DFT results

| compound | case | method | remark | result |
|---|---|---|---|---|
| bare W(110) | reaction MoCl5 → MoCl4* + Cl* at a full inhibitor layer of imidazole (bound by imidazole → C3H3N2* + ½ H2; 6.1 per nm²), 1.48 nm² cell | optB88-vdW//r2SCAN+rVV10 | not checked against measurements; the inhibitors move aside, over an unknown barrier | transition-state energy (relative to the separated reactants) -1.25 eV; shift of the transition-state energy by the inhibitor (inhibited less uninhibited surface, each at its best site) 4.74 eV |
| amorphous HfO2 with a surface F density of 6.7 nm⁻² | reaction F* + Hf(MeCp)2Me(OMe) → OMe* + Hf(MeCp)2MeF (Hf(MeCp)2Me(OMe) = methoxo(methyl)bis(methylcyclopentadienyl)hafnium), 1.19 nm² cell | ωB97M-V//r2SCAN+rVV10 | r2SCAN+rVV10 missed its lab check on barriers; one patch of a glass that a learned potential made; the saddle may be that of another motion; the slab has a lower form | activation barrier (from the adsorbed state) 0.96 eV; transition-state energy (relative to the separated reactants) -1.22 eV |
| amorphous Al2O3 with 7.2 OH per nm², carrying the product of O-H* + RuCp2 → O-Ru(C5H5)* + CpH | reaction Ru(C5H5)* + H2 → RuH(C5H5)* + H* (with that H on an atom that held the fragment), 1.11 nm² cell, gas at 10 Pa | transition-state theory on rev-vdW-DF2//r2SCAN+rVV10 | not checked against measurements; a bond of the adsorbed molecule is much longer than in the gas; one patch of a glass that a learned potential made; the product can fall back, so it assumes a further step that takes 1 s; the slab has a lower form | log10 of the net rate per site in s⁻¹, ignoring competing reactions (150 °C) -15.3; log10 of the net rate per site in s⁻¹, ignoring competing reactions (250 °C) -14.4; log10 of the net rate per site in s⁻¹, ignoring competing reactions (350 °C) -13.8; log10 of the net rate per site in s⁻¹, ignoring competing reactions (450 °C) -13.4 |
| amorphous SiO2 with 4.1×10¹⁴ OH/cm² | reaction O-H* + Ru(EtCp)2 → O-Ru(EtCp)* + EtCpH (Ru(EtCp)2 = bis(ethylcyclopentadienyl)ruthenium) at a full inhibitor layer of CF3COOH (bound by CF3COOH + OH* → C2O2F3* + H2O; 3.4 per nm²), less one molecule per cell,, 1.45 nm² cell, gas at 10 Pa | transition-state theory on optB88-vdW//r2SCAN+rVV10 | not checked against measurements; one patch of a glass that a learned potential made; the separated products may be too high; the slab has a lower form; with estimated vibrations | log10 of the rate constant of desorption of the gaseous product in s⁻¹ (250 °C) 11.5 |
| wurtzite CoO(0001) with 5.7 bridging OH per nm² (a model of native cobalt oxide) | bis(dimethylamino)dimethylsilane adsorbed, 1.40 nm² cell | r2SCAN+rVV10 | includes a rearrangement of the surface | shortest distance from the molecule's Si to the surface's O 1.84 Å; shortest distance from the molecule's N to the surface's Co 2.09 Å; elongation of the molecule's most stretched Si-N bond on adsorption 9 %; net Bader charge of the adsorbed molecule 0.16 e |
| Cu2O(100) surface bearing 5.6 bridging OH groups per nm², representing the native oxide of copper | bis(ethylcyclopentadienyl)ruthenium adsorbed on a full inhibitor layer of 3-hexyne (bound by hexyne + H* → C6H11*; 2.8 per nm²), 1.43 nm² cell | transition-state theory on rev-vdW-DF2//r2SCAN+rVV10 | not checked against measurements; with estimated vibrations | log10 of the rate constant of molecular desorption in s⁻¹ (150 °C) 12.0 |
| clean TiN(100) surface | reaction [C5H4N]* + Mo(CO)6 → [C5H4N]Mo(CO)5* + CO at a full inhibitor layer of pyridine (bound by pyridine → C5H4N* + ½ H2; 4.5 per nm²), 1.78 nm² cell | optB88-vdW//r2SCAN+rVV10 | not checked against measurements; from a constrained structure, not a true saddle; its electronic state is in doubt | activation barrier (from the adsorbed state) 5.60 eV |
| bare copper(111) | reaction C6H5S* + H2O → PhSH + OH* at a full inhibitor layer of benzenethiol (bound by PhSH → C6H5S* + ½ H2; 5.4 per nm²), 1.48 nm² cell, gas at 10 Pa | transition-state theory on optB88-vdW//r2SCAN+rVV10 | r2SCAN+rVV10 missed its lab check on layers' densities and losses | log10 of the reverse rate constant in s⁻¹ (250 °C) 10.9; log10 of the reaction probability per collision (250 °C) -9.2 |
| bare platinum(111) | H2O adsorbed on a full inhibitor layer of trimethoxy(propyl)silane (bound by Si(nPr)(OMe)3 → SiC6H15O3* + ½ H2; 1.8 per nm²), 1.67 nm² cell | r2SCAN+rVV10 | - | shortest distance from the molecule's H to the surface's O 1.98 Å; net Bader charge of the adsorbed molecule -0.02 e |
| bare Ru(0001) | reaction Hf(NMe2)4 → Hf(NMe2)3* + NMe2* (Hf(NMe2)4 = tetrakis(dimethylamido)hafnium) at a full inhibitor layer of phenol (bound by phenol → C6H5O* + ½ H2; 2.5 per nm²), less one molecule per cell,, 1.57 nm² cell, gas at 10 Pa | transition-state theory on optB88-vdW//r2SCAN+rVV10 | not checked against measurements; the inhibitors move aside, over an unknown barrier; with estimated vibrations | log10 of the rate constant of the reaction from the adsorbed state in s⁻¹ (250 °C) 0.1 |
| Si0.5Ge0.5(100), with OH on each dimer's Si and H on its Ge, on alternate sides of the row | reaction MoCl5 → MoCl4* + Cl* (opening one of the surface's Si-Ge bonds), 1.22 nm² cell, gas at 10 Pa | transition-state theory on optB88-vdW//r2SCAN+rVV10 | r2SCAN+rVV10 missed its lab check on sticking probabilities; one random arrangement of the alloy; with estimated vibrations | log10 of the rate constant of the reaction from the adsorbed state in s⁻¹ (250 °C) 2.0 |
| Si(100)-(2×1), with one OH and one H on each dimer, and every OH on the same side of the row | RuO4 adsorbed, 1.18 nm² cell | transition-state theory on HSE06-D3(BJ)//r2SCAN+rVV10 | not checked against measurements; a lower, reacted state exists; an electron probably moves on adsorption | Arrhenius activation energy of molecular desorption (250 °C) 0.82 eV; log10 of the rate constant of molecular desorption in s⁻¹ (150 °C) 6.4; log10 of the rate constant of molecular desorption in s⁻¹ (250 °C) 8.3; log10 of the rate constant of molecular desorption in s⁻¹ (350 °C) 9.5; log10 of the rate constant of molecular desorption in s⁻¹ (450 °C) 10.4 |
| bare Ru(0001) versus bare amorphous Al2O3 | initial uptake of bis(cyclopentadienyl)ruthenium with no inhibitor, precursor at 10 Pa | transition-state theory on r2SCAN+rVV10 (no better than guessing on published processes) | this method missed its lab check on sticking probabilities; first steps on ideal surfaces, not a film's selectivity; one patch of a glass that a learned potential made; this approach missed its lab check on selectivity; uptake on Ru(0001) may be too high; uptake on bare Al2O3 may be too low | log10 of the uptake rate on Ru(0001) over that on bare Al2O3 (150 °C) 21.5 |
| bare c-TaN(100) (distorted) | reaction aniline → C6H6N* + H* (by C-H scission, on the surface's metal atoms), 1.54 nm² cell, gas at 10 Pa | transition-state theory on rev-vdW-DF2//r2SCAN+rVV10 | this method missed its lab check on sticking probabilities; a structure isn't fully relaxed; assumes that the H is carried off; its electronic state is in doubt; the ideal slab's distortion is peculiar to this cell | log10 of the net rate per site in s⁻¹, ignoring competing reactions (150 °C) -1.4; log10 of the net rate per site in s⁻¹, ignoring competing reactions (250 °C) 1.5; log10 of the net rate per site in s⁻¹, ignoring competing reactions (350 °C) 3.4; log10 of the net rate per site in s⁻¹, ignoring competing reactions (450 °C) 4.1 |
| amorphous TiO2 with 4.1×10¹⁴ OH/cm² | reaction Mo(C6H6)2 → Mo(C6H6)* + C6H6, 1.46 nm² cell, gas at 10 Pa | transition-state theory on optB88-vdW//r2SCAN+rVV10 | not checked against measurements; its electronic state is in doubt; one patch of a glass that a learned potential made | Arrhenius activation energy of desorption of the gaseous product (250 °C) 0.55 eV; log10 of the rate constant of desorption of the gaseous product in s⁻¹ (250 °C) 10.9 |
| a-Si3N4 with an areal density of 4.3 per nm² for NH2 and 4.3 per nm² for NH | reaction N-H* + Ru(EtCp)(NC4H4) → N-Ru(NC4H4)* + EtCpH (Ru(EtCp)(NC4H4) = (ethylcyclopentadienyl)(pyrrolyl)ruthenium), 1.16 nm² cell, gas at 10 Pa | transition-state theory on rev-vdW-DF2//r2SCAN+rVV10 | this method missed its lab check on sticking probabilities; a structure isn't fully relaxed; its edge-sharing tetrahedra may be unusually reactive; one patch of a glass that a learned potential made; the product can fall back, so it assumes a further step that takes 1 s; the slab has a lower form | log10 of the net rate per site in s⁻¹, ignoring competing reactions (350 °C) -18.7; log10 of the net rate per site in s⁻¹, ignoring competing reactions (450 °C) -15.6 |